DFT results

compound & system & functional & remark & r(Ru···C) of the scissile bond in the transition structure [Å] & rigid-slab imaginary frequency at the first-order saddle point, given as a positive number [cm-1] & Bader charge on the adsorbate in the transition state (net) [e] & ZPE correction to the forward barrier [eV] \\
\hline
conversion of adsorbed Ru(acac)2(CO)2 into adsorbed Ru(acac)2(CO) plus adsorbed CO on Ru(10-15) covered beforehand with 5.9 Al per nm² & 1.69 nm² cell, acac: acetylacetonate & rev-vdW-DF2 & - & 2.96 & 171 & -3.20 & 0.00 \\
*RuCl2(CO)3 decomposition to *RuCl2(CO)2 + *CO over the Al-terminated (100) facet of RuAl already covered by 3.7 Cl adatoms per nm² & A = 1.07 nm² & rev-vdW-DF2 & the search may have missed a lower arrangement of the layer & 2.76 & 50 & -2.65 & -0.01 \\